The reaction Si-O + HCl → Si-Cl + H-O of one molecule with one Si-O bond in OSG (SiCOH) with one methyl group per three Si atoms (modeled as Si30C10O55H30) (at one 1.63 Å bond picked for a low product, with the attacked Si bonded to 3 O and 1 C, and the leaving O to 2 Si at an angle of 151° to the bond) was studied in r2SCAN+rVV10 (remark: this method missed its lab check on reaction energies; the glass is a bond-switching model), where its overall reaction energy from the free gas molecule and guest-free glass to the product (negative if downhill) equals -0.39 eV.
Within r2SCAN+rVV10//rev-vdW-DF2, the reaction Ru(dmbd)(CO)3* → Ru(CH3C(CH2)C(CH2)CH2)(CO)3* + H* on Ru/Si-terminated CsCl-type RuSi(110) (dmbd: 2,3-dimethylbutadiene) (remark: this method puts whole depositions too far uphill) is found to have a reaction energy relative to isolated adsorbed species, without coadsorbate interactions of -1.16 eV.